[AM05] Nb₃Co₈Zn (No. 156): total magnetic moment per atom = 0.28 μB/atom
[r2SCANh] Cs₂CdSnTeSe₃ (No. 36) (remark: doubtful: it includes the strain energy of another functional's geometry): total energy with respect to the Cm-ordered phase = -4.445 meV atom⁻¹
[r2SCAN+rVV10] InBi (indium bismuthide) (No. 129), -1% [110] uniaxial strain (remark: doubtful: the k-mesh, or the interpolation on it, may be too coarse): electronic density of states near the Fermi level (within about 0.2 eV) = 0.230 states/eV per atom, Fermi-surface average of vF = 6.128 10⁵ m/s
[DFT (r2SCAN)] ordered Hf₀.₅Ti₀.₅Nb₀.₅Ta₀.₅C₂ (No. 2), biaxially strained by -0.8% in the (100) plane: d_max from Hf to its first coordination shell = 2.272 Å, strain perpendicular to the (100) plane = 0.449 %
[hybrid DFT (HSE06)] CaSiF₆ (calcium fluorosilicate) (No. 148): CBM effective mass = 0.61 m_e
[DFT (PBEsol)] TlF, sheet: conduction band minimum below the vacuum level = 2.27 eV
[DFT (PBEsol)] BeSiP₂ (No. 38): incompressibility = 94 GPa
[DFT (PBEsol)] Mg₃Y₃AgCuZn (No. 174): volume per atom = 21.8 Å3/atom